Computed values

Q: What does r²SCANh give for half-Heusler RuTaSb?
A: The r²SCANh bandgap Eg is 1.36 eV.

Task: estimate the r²SCAN+rVV10 result for U3BaRb4O12 (Fmm2) (nonmagnetic calculation).
Answer: average volume per atom 19.1 Å^3/atom

Q: What does r²SCAN linear response, mean field give for MnKP (P4/nmm)?
A: The molecular-field Néel point from a linear-response calculation is 1228 K.

Q: What does r²SCAN+U give for MnZnF6 (R-3)?
A: The formation energy per atom is -2.58 eV atom⁻¹.